| Crystal | Symmetry | Functional | Remark | Enthalpy of mixing ΔH$_{mix}$ from the I4/mmm end members Fr$_{2}$PtH$_{2}$ and Cs$_{2}$PtH$_{2}$ [meV atom⁻¹] |
|---|---|---|---|---|
| FrCs$_{3}$Pt$_{2}$H$_{4}$ | Amm2, #38 | HSE06 | doubtful: it includes the strain energy of another functional's geometry | 0.551 |